[r²SCAN+rVV10 with HSE06 band edges] 2H-WSe2 [P63/mmc], Ge on W's site, in the growth that favours it most, with chemical potentials relative to the elements of -0.07 eV for Ge and -1.01 eV for W (remark: not checked against measurements): energy of formation for net charge -1 with the electron chemical potential at the VBM = 3.97 eV, energy of formation for net charge -2 with the electron chemical potential at the VBM = 4.90 eV, defect formation energy with E_F halfway between the VBM and CBM = 3.22 eV